{"compound": "Zr2N2Po", "space_group": "P21/m", "system": "temperature: 300, doping: 20", "method": "a constant relaxation time in r2SCAN with spin-orbit coupling", "n-type Seebeck coefficient S (CRTA, n = 10²⁰ cm⁻³, T = 300 K) [μV/K]": -175, "CRTA Seebeck coefficient α at a p-type carrier density of 10²⁰ cm⁻³ and 300 K [μV/K]": 69}
{"compound": "ZrNiGe half-Heusler", "system": "temperature: 300, doping: 20", "method": "a constant relaxation time in r2SCAN with spin-orbit coupling", "n-type Seebeck coefficient S (CRTA, n = 10²⁰ cm⁻³, T = 300 K) [μV/K]": -199, "CRTA Seebeck coefficient α at a p-type carrier density of 10²⁰ cm⁻³ and 300 K [μV/K]": 235}
{"compound": "B20 RuSi", "system": "temperature: 300, doping: 20", "method": "a constant relaxation time in r2SCAN with spin-orbit coupling", "n-type Seebeck coefficient S (CRTA, n = 10²⁰ cm⁻³, T = 300 K) [μV/K]": -387, "CRTA Seebeck coefficient α at a p-type carrier density of 10²⁰ cm⁻³ and 300 K [μV/K]": 279}
{"compound": "tetragonal ThTe4", "space_group": "P4/nbm", "system": "temperature: 300, doping: 20", "method": "a constant relaxation time in r2SCAN with spin-orbit coupling", "n-type Seebeck coefficient S (CRTA, n = 10²⁰ cm⁻³, T = 300 K) [μV/K]": -291, "CRTA Seebeck coefficient α at a p-type carrier density of 10²⁰ cm⁻³ and 300 K [μV/K]": 120}